Computed values

When ZrWN$_{2}$ (No. 174) is calculated with GGA-PBE, the DOS within ~0.4 eV of E$_{F}$ is 0.166 states/eV per atom.
We ran GGA-PBE on the (11-20) surface of wurtzite BeO (P63mc) (10.8 Å film) and found that its calculated E$_{gap}$ is 6.5 eV. Experiment gives bulk BeO (P63mc) a band gap of 10.6 eV.
We ran GGA-PBEsol on the (11$\bar{2}$0) facet of ordered Hg$_{0.5}$Zn$_{0.5}$S (No. 156) (5.9 Å film) and found that its IP is 6.0 eV.
When the (100) surface of MgTiO3 (C2/m) (12.7 Å film) is calculated with PBE+U, the calculated direct gap E$_{g}$,dir is 3.804 eV. Experimentally, bulk MgTiO3 (geikielite, R-3) has a band gap of 3.7 eV.